Calculated properties

SnSbSe2 (space group P2_1/m, No. 11) by PBEsol -> E_form -0.25 eV/atom
Sn2GeTe3 (space group Immm, No. 71) by MS2 (remark: doubtful: it includes the strain energy of another functional's geometry) -> E_form -0.19 eV/atom
FeTeSe (space group P2/m, No. 10) by HSE06 (remark: doubtful: it includes the strain energy of another functional's geometry) -> E_form -0.03 eV/atom
WHfTe4 (space group Cm, No. 8) by LDA (remark: doubtful: it includes the strain energy of another functional's geometry) -> E_form -0.27 eV/atom
Lu3Se2S (space group Immm) by PBEsol -> E_form -1.72 eV/atom
Ag7Pt (space group C2/m) by HSE06 -> E_form -0.02 eV/atom
Hf3Rh2AuAl3 (space group P-62m, No. 189) by SevenNet-0 (machine-learned potential) (remark: doubtful: it relaxed to a cell whose proportions differ from the given one's by over 8%) -> E_form -0.81 eV/atom
TlAgCdS2 (space group P2/c, No. 13) by PET-OMAD-S (machine-learned potential) -> E_form -0.31 eV/atom